Calculated properties

ordered Ba0.5Sr0.25Ca0.25Te [Cmmm, No. 65]
functional: DFT (PBEsol)
static dielectric constant: 14.7

ordered YCuGe0.5Sn0.5 [P-6m2, No. 187]
functional: SevenNet-l3i5 (machine-learned potential)
formation energy: -0.63 eV/atom

TaMoAuPt [Pmmm, No. 47]
functional: r2SCAN meta-GGA
lowest optical phonon at the zone centre (negative if imaginary): 73.95 cm⁻¹

Y2BiSbTe6 [Pm]
functional: WC
remark: doubtful
mean electron effective mass: 0.51 m_e